Within PBE0+SOC, Pb2 Se5 Sn4 Te1 (space group #5) (remark: doubtful: it includes the strain energy of another functional's geometry) is found to have a PbSn2Te3–PbSn2Se3 mixing energy (Immm endmembers as reference) of -7.104 meV atom⁻¹. Within HSE, Pb2Sn4Te3Se3 (space group C2/m) (remark: doubtful: it includes the strain energy of another functional's geometry) is found to have a PbSn2Te3–PbSn2Se3 mixing energy (Immm endmembers as reference) of 13.22 meV atom⁻¹.